Simulation summary

Task: estimate the r²SCAN result for LaP2 [Cc].
Answer: pressure derivative of the band gap -7.1 meV/GPa, calculated band gap volume deformation potential 0.50 eV, calculated aV (lowest direct gap) -0.04 eV and bulk modulus 70.7 GPa

Q: What does r²SCAN give for cubic antiperovskite Ca3AsN?
A: The pressure derivative of the band gap is -23.6 meV/GPa, the calculated band gap volume deformation potential is 1.57 eV, the calculated aV (lowest direct gap) is 1.57 eV and the bulk modulus is 66.4 GPa.

Q: What does r2SCAN+rVV10 give for C13H15BrO3 [P2_1, monoclinic]?
A: The pressure derivative of the band gap is -103 meV/GPa, the calculated band gap volume deformation potential is 1.03 eV, the calculated aV (lowest direct gap) is 2.05 eV and the bulk modulus is 10.0 GPa.

Q: What does r²SCAN give for LaAlMoO6 (lanthanum aluminum molybdenum oxide) [P312, trigonal]?
A: The pressure derivative of the band gap is 0.5 meV/GPa, the calculated band gap volume deformation potential is -0.07 eV, the calculated aV (lowest direct gap) is -0.07 eV and the bulk modulus is 146 GPa.

Q: What does r2SCAN+rVV10 give for Ca3Se2S [Immm, orthorhombic]?
A: The pressure derivative of the band gap is -43.3 meV/GPa, the calculated band gap volume deformation potential is 2.45 eV, the calculated aV (lowest direct gap) is 1.12 eV and the bulk modulus is 56.7 GPa.

Q: What does r2SCAN+rVV10 give for arsenic dioxide [Pnma, orthorhombic]?
A: The pressure derivative of the band gap is 7.4 meV/GPa, the calculated band gap volume deformation potential is -0.27 eV and the bulk modulus is 36.3 GPa.

Task: estimate the r²SCAN result for AgSbSO2F6 [P2_1/c, monoclinic].
Answer: pressure derivative of the band gap -108 meV/GPa, calculated band gap volume deformation potential 2.06 eV, calculated aV (lowest direct gap) 2.06 eV and bulk modulus 19.1 GPa

Task: estimate the r2SCAN+rVV10 result for SrAl4Te7 [Pmn21].
Answer: pressure derivative of the band gap -240 meV/GPa, calculated band gap volume deformation potential 4.31 eV, calculated aV (lowest direct gap) 4.26 eV and bulk modulus 18.0 GPa